Q: What does LDA give for CuSn2Te3 [Immm] (ε = +3.6% along [100], all other strain components zero)?
A: The D(E) averaged from about 0.2 eV below to about 0.2 eV above E_F is 0.452 states/eV per atom.

Task: estimate the HISS result for Ni12AlP3 [P4/mmm] (at 12 GPa).
Answer: D(E) averaged from about 0.4 eV below to about 0.4 eV above E_F 0.330 states/eV per atom

Q: What does HSE06 give for BaRh3Zn2 [P6/mmm] ((0001) biaxial strain, ε = -3.6%) (remark: doubtful: the average over energy may be far from the value at the Fermi level itself, and can even change the other way)?
A: The D(E) averaged from about 0.2 eV below to about 0.2 eV above E_F is 0.411 states/eV per atom.

Task: estimate the PET-OMat-S (machine-learned potential) result for CrTa4NbGe6 [P2/m].
Answer: min. optical phonon freq. at Γ (imag. as negative) -70.83 cm⁻¹